Simulation summary

1. amorphous SiO2 with 4.1 OH per nm², reaction OH* + tBuCOOH → O2CtBu* + H2O (tBuCOOH = pivalic acid), 1.45 nm² cell: rev-vdW-DF2//r²SCAN+rVV10 (remark: r2SCAN+rVV10 missed its lab check on barriers; one patch of a glass that a learned potential made; the saddle covers only part of the step; the slab has a lower form) Ea from the adsorbed state 1.19 eV, ΔE‡ relative to the separated reactants -0.04 eV
2. Si(110), with one H on each top Si atom, etch step (*Si)(*SiH)2SiH + NH3(g) → (*Si)(*SiH)SiH(NH2) + *SiH2 (NH3 breaking the Si-Si chain bond), 1.25 nm² cell: r²SCAN+rVV10 (remark: this method missed its lab check on barriers) energy barrier from the adsorbed reactants to the transition state 1.82 eV, saddle-point energy relative to the separated-reactant asymptote 1.66 eV, activation energy of the reverse reaction 1.05 eV, overall activation energy (maximum energy increase from any state to any subsequent state) 1.82 eV